Compound	Symmetry	Theory	Remark	B/G	Longitudinal sound velocity vL [km/s]	Speed of sound (transverse waves) [km/s]	Average sound velocity [km/s]	Debye temp. [K]	Minimum lattice thermal conductivity κ_min [W m⁻¹ K⁻¹]
C14H18Cl2HgN2	P-4b2	r²SCAN+rVV10	-	3.13	3.02	1.43	1.61	220	0.69
SmCu2Ge2	I4/mmm	r2SCAN	metallic, and in good metals electrons carry most of the heat	1.77	4.84	2.75	3.06	353	0.87
Sc3Co2Ge4	C2/m	r2SCAN	metallic, and in good metals electrons carry most of the heat	1.73	5.66	3.23	3.59	421	1.0
Mg3Rh7P4	C2/m	r2SCAN	metallic, and in good metals electrons carry most of the heat	3.06	5.78	2.76	3.10	379	1.1